DFT results

Calculations on Au₂P₃ in C2/m, monoclinic (uniaxially strained by +4.5% along [001]) with PET-OMat-S (machine-learned potential) yield an energy relative to the unstrained structure of 7.271 meV/atom and a uniaxial stress (+ tensile, − compressive) of 2.609 GPa. Calculations on ScVAlAs in Pm, monoclinic (sheared by +2.25% between the [100] and [010] axes) with PET-OMat-S (machine-learned potential) yield an energy relative to the unstrained structure of 1.361 meV/atom and a shearing stress of 1.137 GPa. With PBE, we obtain for ordered Ge₁.₅Si₁.₅N₄ in Pm, monoclinic (-3% isotropic strain within the (001) plane) an energy relative to the unstrained structure of 27.96 meV/atom and a half-trace of the in-plane stress tensor (compression negative) of -12.60 GPa. Calculations on ordered ScIn₀.₅Ga₀.₅O₃ in R3, rhombohedral (+2% isotropic strain within the (112̄0) plane) with PBEsol yield an energy relative to the unstrained structure of 7.411 meV/atom and a half-trace of the in-plane stress tensor (compression negative) of 5.122 GPa. Calculations on beta-tin nitride in P6₃/m, hexagonal (+2% strain along the [0001] axis, no transverse cell relaxation) with CHGNet 0.3.0 (machine-learned potential) yield an energy relative to the unstrained structure of 2.484 meV/atom and a uniaxial stress (+ tensile, − compressive) of 2.425 GPa. Calculations on Pb₃SnSTe₃ in P4/mmm, tetragonal (+0.5% isotropic strain within the (001) plane) with LDA yield an energy relative to the unstrained structure of 0.703 meV/atom and a half-trace of the in-plane stress tensor (compression negative) of 0.737 GPa. Calculations on 2H-Si₀.₅Ge₀.₅ (+2.4% isotropic strain within the (112̄0) plane) with PBEsol yield an energy relative to the unstrained structure of 14.09 meV/atom and a half-trace of the in-plane stress tensor (compression negative) of 4.259 GPa. With PET-MAD-S 1.6 (machine-learned potential), we obtain for Hf₅ZrN₆ in P2/m, monoclinic (sheared by +2.25% between the [010] and [001] axes) an energy relative to the unstrained structure of 3.318 meV/atom and a shearing stress of 4.014 GPa.